1. baddeleyite-type hafnia, tantalum on the hafnium site, charge 0, spin 1/2, about C1 symmetry, nucleus: Hf with 7 O at 2.04 to 2.26 Å, 3.29 Å from the atom with the most spin: HSE06 (remark: hardly checked against measurements for such a metal; the isotropic part lacks core polarization) principal ¹⁷⁷Hf hyperfine value (smallest in size) 6.59 MHz, principal ¹⁷⁷Hf hyperfine value (middle in size) 6.99 MHz, principal ¹⁷⁷Hf hyperfine value (largest in size) 7.57 MHz